- Mg₂Zn₄SeS₄Te (P3, #143): PET-MAD-S 1.6 (machine-learned potential) elastic Debye temperature 294.9 K